A-type lanthanum oxide, substitutional germanium impurity at the lanthanum site next to a substitutional yttrium impurity at the lanthanum site, spin-1/2 center with charge 0, near-Cs symmetry by r2SCAN on HSE06 geometries (remark: this charge is never the stable one) => spin population summed over all Ge atoms 0.43 electrons, spin population summed over all La atoms 0.06 electrons, spin population summed over all O atoms 0.51 electrons, spin population summed over all Y atoms 0.00 electrons